According to rev-vdW-DF2, an ordered monolayer of the thiol C8H18S (R-SH → RS* + ½ H2, R = octyl) on pristine Ru(10-10) (4.36 molecules per square nanometre, with 1 in the computational cell) (remark: this kind of calculation missed its lab check) has a monolayer thickness (from the uncoated surface's top atom to the molecules', not counting H) of 9.5 Å.
At the transition-state theory on r2SCAN+rVV10 level, a single Sb adatom on W(100) (remark: this method missed its lab check on barriers; the slab's magnetism may be an artefact) shows a rate per path of hopping in the easiest direction (25 °C) of 2.5e-09 s⁻¹, a rate per path of hopping in the easiest direction (100 °C) of 4.6e-05 s⁻¹, a rate per path of hopping in the easiest direction (250 °C) of 3.3 s⁻¹ and a rate per path of hopping in the easiest direction (400 °C) of 1600 s⁻¹.
According to DD-PBE0 on HSE06 geometries, iridium at the germanium position (IrGe) in tetragonal germanium dioxide (charge 0, spin 1/2, about D2h symmetry, nucleus: Ge with 6 O at 1.86 to 1.92 Å, 2.92 Å from the atom with the most spin, mean of 2 alike) has a quadrupole coupling eQVzz/h of ⁷³Ge of -23.3 MHz and a net spin on the atom (in its Voronoi cell) of -0.001 electrons.
At the r2SCAN+rVV10 level, a top Zr atom (originally bonded to 6 F) carrying 1 OCH3 (the surface has 1 F fewer) on amorphous-state ZrF₄ (in-plane supercell area: 1.39 nm2) (remark: one site of one small amorphous model) shows a Bader charge of the Zr atom of 2.82 e, a total Bader charge of the ligands of -0.51 e, an outward displacement of the Zr atom of 0.00 Å, a length of the Zr atom's shortest bond to the surface of 2.04 Å and a number of the Zr atom's remaining bonds to the surface of 5.
According to transition-state theory on PBEsol, a single H adatom on monolayer h-BN (remark: the same calculation in r2SCAN+rVV10 missed its lab check on barriers; the prefactor is assumed, and may be tenfold off; only a scale, as the barrier is under 3 kT) has a rate per path of hopping in the easiest direction (250 °C) of 5.7e+11 s⁻¹ and a rate per path of hopping in the easiest direction (400 °C) of 1.4e+12 s⁻¹.
According to ωB97X-D3(BJ), the gas-phase protolysis Mo(CH2CHCH2)Cp(CO)2 + H2O2 → Mo(OOH)Cp(CO)2 + CH3CHCH2 has an activation entropy at 298 K and 1 bar (from separated reactants, singlet path) of -162.3 J/(mol K) and a zero-point contribution to the activation enthalpy (from separated reactants, singlet path) of -10.2 kJ/mol.
According to HSE06//r2SCAN+rVV10, the removal of one surface atom as H2O(g) on fluorinated α-Al2O3(0001), with 15.3 bridging F per nm², after adsorbing 4.4 HF per nm² (1.37 nm² cell) (remark: not checked against measurements; a rebuilt layer, which a real surface needn't reach; an upper bound) has a removal energy (at the easiest site found, with any ligands taken from the surface) of 1.37 eV.
At the hybrid DFT (HSE06) level, Li on Mg's site in MgO (Fm-3m) (charge +1, spin 1, about Cs symmetry, nucleus: O with 5 Mg at 2.07 to 2.11 Å and 1 Li at 2.09 Å, 2.97 Å from the atom with the most spin) (remark: HSE06, which gave the structure, may spread the hole too far) shows an isotropic ¹⁷O hyperfine coupling a of -4.20 MHz, an axial ¹⁷O hyperfine coupling b (A∥ = a + 2b) of -6.60 MHz, a quadrupole coupling eQVzz/h of ¹⁷O of -1.43 MHz, a field-gradient asymmetry η of 0.28, a net spin on the atom (in its Voronoi cell) of 0.095 electrons and a net s spin on the atom (in its PAW sphere) of 0.002 electrons.